Calculated properties

According to optB88-vdW//r²SCAN+rVV10, the reaction Ta(NtBu)(NMe2)3 → C10H26N4Ta* + H* (by C-H scission; Ta(NtBu)(NMe2)3 = (tert-butylimido)tris(dimethylamido)tantalum) at a full inhibitor layer of aniline (bound by aniline → C6H6N* + ½ H2; 5.4 per nm²) on Cu(111) (clean surface) (supercell area of 1.48 nm²) (remark: not checked against measurements; a surface atom is drawn up, over an unknown barrier; from a constrained structure, not a true saddle) has a transition-state energy relative to the separated reactants of 2.17 eV, a reaction barrier from the adsorbed state of 3.10 eV and a change in transition-state energy on inhibition, inhibited minus uninhibited, most favourable site on each surface of 2.78 eV.

According to ωB97M-V//r²SCAN+rVV10, the reaction Si-H* + Hf(NEtMe)4 → Si-NEtMe* + HfH(NEtMe)3 (Hf(NEtMe)4 = tetrakis(ethylmethylamido)hafnium) on (0001) face of 4H-SiC with a single hydrogen atom on every outermost silicon (supercell area of 1.56 nm²) (remark: r2SCAN+rVV10 missed its lab check on barriers; a lower path may exist; on the hexagonally stacked one of this polytype's two terraces) has a reaction barrier from the adsorbed state of 2.50 eV and a transition-state energy relative to the separated reactants of 1.69 eV.

At the r²SCAN+rVV10 level, the reaction Mo(C6H6)* + H2 → Mo(H2)* + C6H6 (with the co-reactant's H-H bond parted) on amorphous TiO2 with 4.1 OH per nm², carrying the product of Mo(C6H6)2 → Mo(C6H6)* + C6H6 (1.46 nm² cell) (remark: not checked against measurements; a lower path may exist; a spin crossing wasn't calculated; one patch of a glass that a learned potential made; the precursor's own reaction is doubtful) shows a reaction barrier from the adsorbed state of 1.03 eV and a transition-state energy relative to the separated reactants of 0.54 eV.

At the transition-state theory on HSE06-D3(BJ)//r²SCAN+rVV10 level, the reaction CHO2* + H2O → HCOOH + OH* at a full inhibitor layer of HCOOH (bound by HCOOH + OH* → CHO2* + H2O; 6.7 per nm²) on a-HfO2 slab with 6.7 surface OH per nm² (10 Pa gas pressure, 1.19 nm² cell) (remark: r2SCAN+rVV10 missed its lab check on layers' densities and losses; a higher saddle may lie on the way; an unconfirmed saddle; one patch of a glass that a learned potential made; the loss may only thin the layer; with estimated vibrations) shows a log10(net TOF / s⁻¹) at 150 °C, without competing reactions of -5.4, a log10(net TOF / s⁻¹) at 250 °C, without competing reactions of -3.8, a log10(net TOF / s⁻¹) at 350 °C, without competing reactions of -2.6 and a log10(net TOF / s⁻¹) at 450 °C, without competing reactions of -1.7.

According to optB88-vdW//r²SCAN+rVV10, the reaction N-H* + MoOCl4 → N-MoOCl3* + HCl on Si(100)-(2×1):NH2,H (one pair per dimer, NH2 confined to one side of the dimer row) (supercell area of 1.18 nm²) (remark: r2SCAN+rVV10 missed its lab check on barriers; the path was followed in a higher electronic state) has a transition-state energy relative to the separated reactants of -0.83 eV.

According to transition-state theory on r²SCAN+rVV10, the reaction [C6H6N]* + MoCl5 → Cl* + [C6H6N]MoCl4* at a full inhibitor layer of aniline (bound by aniline + OH* → C6H6N* + H2O; 3.9 per nm²) on a-Ta2O5 slab with 4.7 surface OH per nm² (10 Pa gas pressure, 1.27 nm² cell) (remark: not checked against measurements; from a constrained structure, not a true saddle; its electronic state is in doubt; one patch of a glass that a learned potential made; the adsorbed precursor is ionized, so this holds only at about one per cell; the slab has a lower form; the top may be a constrained point on the way into the layer; the top of the way in, as none of the reaction's own was located; with estimated vibrations) has a lg(A/s⁻¹) for the forward reaction of the adsorbed reactant, T = 400 °C of 12.2 and a log₁₀ of the forward reaction rate per surface site (s⁻¹) at 400 °C, back reaction ignored of 0.8.

At the transition-state theory on r²SCAN+rVV10 level, the reaction MoO2Br* + H2 → MoHOBr(OH)* on MoO2Br2-reacted AlN(0001) (N-H* → N-MoO2Br*, HBr byproduct) with an initial termination of NH2 on 3/4 and NH3 on 1/4 of the top Al sites (10 Pa gas pressure, 1.00 nm² cell) (remark: not checked against measurements; the adsorbed and transition states count from slightly different forms of the surface; the polar slab has an unscreened field; the precursor's own reaction is doubtful; the reference surface relaxed to a lower form; with estimated vibrations) shows a lg(A/s⁻¹) for the forward reaction of the adsorbed reactant, T = 250 °C of 11.6 and a log10[k(250 °C)/s⁻¹] for the adsorbed precursor state reacting of -2.8.

According to optB88-vdW//r²SCAN+rVV10, the reaction Ir(MeCp)(chd) → Ir(chd)* + MeCp* (Ir(MeCp)(chd) = (1,3-cyclohexadiene)(methylcyclopentadienyl)iridium) on bare Ru(0001) (1.01 nm² cell) (remark: r2SCAN+rVV10 missed its lab check on barriers; a higher saddle may lie on the way; crowded by its periodic images) has a transition-state energy relative to the separated reactants of -2.89 eV.

According to HSE06-D3(BJ)//r²SCAN+rVV10, H2 adsorbed on hydroxylated monoclinic ZrO2(-111), with 4.5 bridging OH per nm², carrying the product of O-H* + MoOF4 → O-MoOF3* + HF (1.33 nm² cell) (remark: not checked against measurements; includes a rearrangement of the surface) has a molecular ΔE_ads (negative for binding) of -0.17 eV.

At the transition-state theory on optB88-vdW//r²SCAN+rVV10 level, the reaction F* + MoCl5 → Cl* + MoFCl4 on F-covered TiN(111) with all sites of the next N plane occupied by F (10 Pa gas pressure, 0.93 nm² cell) (remark: r2SCAN+rVV10 missed its lab check on sticking probabilities; an approximate top, which may be no true saddle; with estimated vibrations) shows an Arrhenius activation energy of the reaction from the adsorbed state at 250 °C of 1.13 eV, a log10[k(250 °C)/s⁻¹] for the adsorbed precursor state reacting of 0.9, a base-10 logarithm of the reverse rate coefficient in s⁻¹ at 250 °C of 1.6 and a log10 of the reactive sticking coefficient at 250 °C of -9.8.

At the transition-state theory on optB88-vdW//r²SCAN+rVV10 level, the reaction Ru(EtCp)2 → C14H17Ru* + H* (by C-H scission, and then H2O leaves to the gas; Ru(EtCp)2 = bis(ethylcyclopentadienyl)ruthenium) at a full inhibitor layer of 3-hexyne (bound by hexyne + H* → C6H11*; 2.7 per nm²), less one molecule per cell, on amorphous MoO3 with an OH density of 4.1 nm⁻², as a model of native Mo oxide (10 Pa gas pressure, 1.46 nm² cell) (remark: not checked against measurements; one patch of a glass that a learned potential made; with estimated vibrations) shows an Arrhenius activation energy of the gaseous product's desorption step, 250 °C of 0.79 eV and a log10 k in s⁻¹ for the product desorption step at 250 °C of 5.1.

According to transition-state theory on rev-vdW-DF2//r²SCAN+rVV10, the reaction O-[C3H9Si]* + Ni(dmap)2 → O-Ni(dmap)* + [C3H9Si]dmap (Ni(dmap)2 = bis(1-dimethylamino-2-propoxo)nickel) at a full inhibitor layer of (dimethylamino)trimethylsilane (bound by SiMe3(NMe2) + H* → SiC3H9* + C2H7N; 2.8 per nm²) on a-SiO2 slab with 4.1 surface OH per nm² (10 Pa gas pressure, 1.45 nm² cell) (remark: not checked against measurements; a higher saddle may lie on the way; crowded by its periodic images; one patch of a glass that a learned potential made; the slab has a lower form; with estimated vibrations) has a log10(net TOF / s⁻¹) at 150 °C, without competing reactions of -34.6, a log10(net TOF / s⁻¹) at 250 °C, without competing reactions of -29.0 and a log10(net TOF / s⁻¹) at 350 °C, without competing reactions of -25.2.